DFT results

Calculations on the reaction O-H* + Hf(MeCp)2Me(OMe) → O-Hf(MeCp)2Me* + MeOH (Hf(MeCp)2Me(OMe) = methoxo(methyl)bis(methylcyclopentadienyl)hafnium) at a full inhibitor layer of acetic acid (bound by AcOH + OH* → C2H3O2* + H2O; 3.4 per nm²) on a-SiO2 with an OH site density of 4.1 sites/nm² (1.45 nm² cell, gas at 10 Pa) with transition-state theory on HSE06-D3(BJ)//r2SCAN+rVV10 (remark: not checked against measurements; a spectator ligand has slipped on or left its metal; from a constrained structure, not a true saddle; one patch of a glass that a learned potential made; the slab has a lower form; with estimated vibrations) yield a log10(k/s⁻¹) from the adsorbed state at 250 °C of -10.7.